DFT results

HF₂⁻ attack on a SiH(SiH₃)₂-GeH₃ cluster representing SiGe with Si–Ge bond rupture in aqueous medium (explicit solvation by 3 further H2O, 1 mol dm⁻³ etchant, by an associative mechanism) was studied in ωB97M-V/SMD//B3LYP-D4 (remark: this method missed its lab check; a lower path may exist; ωB97M-V's barriers for Ge and SiGe are far above those from measured etch rates), where its Gibbs free energy barrier at 25 °C (largest rise from the reactants or any preceding minimum) equals 111.6 kJ mol⁻¹, its per-bond log10 TST rate (rate in s⁻¹) for 1 M etchant at T = 25 °C equals -6.8 and its log10 of the bimolecular Eyring rate constant per bond (L mol⁻¹ s⁻¹, 25 °C, dilute limit) equals -6.8. HF₂⁻ attack on a Sc(OH)F(H₂O)-OSc(OH)₂(H₂O) cluster representing Sc₂O₃ with Sc–O bond rupture in aqueous medium (extra explicit H2O: 3, etchant: 1 mol/L, path: alternative to lowest found, mechanism: metal binds incoming group first) was studied in ωB97M-V/SMD//B3LYP-D4 (remark: this method missed its lab check; the metal has fewer neighbors than in many solids, so may react far more easily than its film; the metal may hold too few waters; ωB97M-V's barriers on metals are below measured ones; forms with a further bridge, which can be much lower, were left out), where its Gibbs free energy barrier at 25 °C (largest rise from the reactants or any preceding minimum) equals 59.5 kJ mol⁻¹. the aqueous cleavage of the Sn-O bond of Sn(CH3)(OH)2-OSn(OH)2CH3 (a cluster model of a tin-oxo resist) by acid hydrolysis with H3O⁺ (3 further explicit waters, etchant at 1 mol/L, hydrolysis) was studied in PBE0-D3(BJ)/SMD//B3LYP-D4 (remark: this method missed its lab check; rough, as its top isn't a saddle; the metal has fewer neighbors than in many solids, so may react far more easily than its film; the metal may hold too few waters; ωB97M-V's barriers on metals are below measured ones; forms with a further bridge, which can be much lower, were left out), where its Gibbs free energy barrier at 25 °C (largest rise from the reactants or any preceding minimum) equals 14.7 kJ mol⁻¹ and its per-bond log10 TST rate (rate in s⁻¹) for 1 M etchant at T = 25 °C equals 10.2. Si cluster model Si(SiH₃)F₂-H undergoing Si-H oxidation by H₂O₂ in water (with 3 extra water molecules treated explicitly, 1 mol L⁻¹ etchant, oxidation via a multistep mechanism) was studied in ωB97M-V/SMD//B3LYP-D4 (remark: this method missed its lab check; probably too high, as this functional overestimates saddles with a long O-O bond), where its Gibbs free energy barrier at 25 °C (largest rise from the reactants or any preceding minimum) equals 97.2 kJ mol⁻¹, its per-bond log10 TST rate (rate in s⁻¹) for 1 M etchant at T = 25 °C equals -4.2 and its log10 of the bimolecular Eyring rate constant per bond (L mol⁻¹ s⁻¹, 25 °C, dilute limit) equals -4.2. Within PBE0-D3(BJ)/SMD//B3LYP-D4, the aqueous cleavage of the Si-O bond of Si(OSiH3)F2-OSiH3 (a cluster model of SiO2) by water (3 further explicit waters, in pure water, an alternative to the lowest path found, associative path) (remark: this method missed its lab check) is found to have a Gibbs free energy barrier at 25 °C (largest rise from the reactants or any preceding minimum) of 45.7 kJ mol⁻¹. Within LC-ωPBE-D3(BJ)/SMD//B3LYP-D4, the aqueous SiH(SiH₃)₂-H + H2O reaction (Si-H cleavage, Si cluster model) (neat H₂O, 3 added explicit H₂O, direct route other than the lowest-lying one located, no intermediate adduct) (remark: this method missed its lab check) is found to have a Gibbs free energy barrier at 25 °C (largest rise from the reactants or any preceding minimum) of 127.0 kJ mol⁻¹. Si–Si scission by HF(aq) at Si(OH)F-Si in a Si(100) cluster model (edge site, H-terminated Si10 cage) (explicit solvation by 3 further H2O, 1 mol dm⁻³ etchant, by an associative mechanism) was studied in LC-ωPBE-D3(BJ)/SMD//B3LYP-D4 (remark: this method missed its lab check), where its Gibbs free energy barrier at 25 °C (largest rise from the reactants or any preceding minimum) equals 72.6 kJ mol⁻¹ and its per-bond log10 TST rate (rate in s⁻¹) for 1 M etchant at T = 25 °C equals 0.1. Within r2SCAN-D4/SMD//B3LYP-D4, OH⁻ attack on a Si(GeH₃)F₂-GeH₃ cluster representing SiGe with Si–Ge bond rupture in aqueous medium (3 additional explicit water molecules, 1 M etchant, associative pathway, not the lowest path found) (remark: this method missed its lab check; rough, as a constrained structure stands in for a saddle; ωB97M-V's barriers for Ge and SiGe are far above those from measured etch rates) is found to have a Gibbs free energy barrier at 25 °C (largest rise from the reactants or any preceding minimum) of 39.5 kJ mol⁻¹. Within LC-ωPBE-D3(BJ)/SMD//B3LYP-D4, the aqueous cleavage of the Si-O bond of Si(OH)3-OSiH3 (a cluster model of SiO2) by water (3 further explicit waters, in pure water, an alternative to the lowest path found, associative path) (remark: this method missed its lab check) is found to have a Gibbs free energy barrier at 25 °C (largest rise from the reactants or any preceding minimum) of 84.4 kJ mol⁻¹. neutral Ga–N bond hydrolysis in GaCl₂(H₂O)–NH₂ (GaN cluster model) in water (hydrolyzed in pure water, 3 more waters included explicitly) was studied in ωB97M-V/C-PCM//B3LYP-D4 (remark: this method missed its lab check; the metal has fewer neighbors than in many solids, so may react far more easily than its film; the metal may hold too few waters; ωB97M-V's barriers on metals are below measured ones), where its Gibbs free energy barrier at 25 °C (largest rise from the reactants or any preceding minimum) equals 44.1 kJ mol⁻¹ and its per-bond log10 TST rate (rate in s⁻¹) in water alone at T = 25 °C equals 5.1. Within ωB97M-V/SMD//B3LYP-D4, the reaction in which HF, acting with H₃PO₄, splits the Si–O bond of Si(CH₃)(OH)₂–OSiH₃ (a cluster model of a low-dielectric-constant organosilicate) in water (associative route in 1 M pre-associated etchant with 3 extra explicit solvent waters) (remark: this method missed its lab check) is found to have a Gibbs free energy barrier at 25 °C (largest rise from the reactants or any preceding minimum) of 70.8 kJ mol⁻¹ and a decadic logarithm of the Eyring–Polanyi rate per bond in s⁻¹ at 25 °C with the pre-formed etchant complex at 1 mol dm⁻³ of 0.4. Within PBE0-D3(BJ)/SMD//B3LYP-D4, HF₂⁻ attack on a GeH(GeH₃)₂-SiH₃ cluster representing SiGe with Ge–Si bond rupture in aqueous medium (plus 3 explicit H2O, etchant conc. 1 M, proceeding directly with no adduct on a path other than the lowest found) (remark: this method missed its lab check; ωB97M-V's barriers for Ge and SiGe are far above those from measured etch rates) is found to have a Gibbs free energy barrier at 25 °C (largest rise from the reactants or any preceding minimum) of 188.2 kJ mol⁻¹. the aqueous reaction in which the HO₂⁻ anion oxidizes the gallium–arsenic bond of the GaAs model cluster Ga(OH)₂(H₂O)-AsH₂ (with 3 extra water molecules treated explicitly, 1 mol L⁻¹ etchant, oxidation via a multistep mechanism) was studied in ωB97M-V/C-PCM//B3LYP-D4 (remark: this method missed its lab check; leaves out a competing branch in which the oxidant splits; B3LYP-D4 and ωB97M-V disagree, so the saddle may be misplaced; probably too high, as this functional overestimates saddles with a long O-O bond; the metal has fewer neighbors than in many solids, so may react far more easily than its film; the metal may hold too few waters; ωB97M-V's barriers on metals are below measured ones), where its Gibbs free energy barrier at 25 °C (largest rise from the reactants or any preceding minimum) equals 108.6 kJ mol⁻¹ and its per-bond log10 TST rate (rate in s⁻¹) for 1 M etchant at T = 25 °C equals -6.2. the attack of water on Si(OH)₃-OGa(OH)₂(H₂O) (a cluster representing gallium silicate) that breaks the Si–O bond in aqueous solution (+3 explicit H2O, pure H2O, associative) was studied in r2SCAN-D4/SMD//B3LYP-D4 (remark: this method missed its lab check; the metal has fewer neighbors than in many solids, so may react far more easily than its film; the metal may hold too few waters; forms with a further bridge, which can be much lower, were left out), where its Gibbs free energy barrier at 25 °C (largest rise from the reactants or any preceding minimum) equals 74.3 kJ mol⁻¹ and its per-bond log10 TST rate (rate in s⁻¹) in water alone at T = 25 °C equals -0.2. neutral In–O bond hydrolysis in In(OH)F(H₂O)–OIn(OH)₂(H₂O) (In₂O₃ cluster model) in water (hydrolyzed in pure water, 3 more waters included explicitly) was studied in ωB97M-V/SMD//B3LYP-D4 (remark: this method missed its lab check; the metal has fewer neighbors than in many solids, so may react far more easily than its film; the metal may hold too few waters; ωB97M-V's barriers on metals are below measured ones; forms with a further bridge, which can be much lower, were left out), where its Gibbs free energy barrier at 25 °C (largest rise from the reactants or any preceding minimum) equals 46.3 kJ mol⁻¹ and its per-bond log10 TST rate (rate in s⁻¹) in water alone at T = 25 °C equals 4.7. Within LC-ωPBE-D3(BJ)/SMD//B3LYP-D4, the reaction of aqueous OH⁻ with Si(OSiH₃)₃-H (a cluster model of the native oxide on silicon) that breaks the Si-H bond (explicit solvation by 3 further H2O, 1 mol dm⁻³ etchant, by an associative mechanism) (remark: this method missed its lab check) is found to have a Gibbs free energy barrier at 25 °C (largest rise from the reactants or any preceding minimum) of 51.9 kJ mol⁻¹ and a per-bond log10 TST rate (rate in s⁻¹) for 1 M etchant at T = 25 °C of 3.7.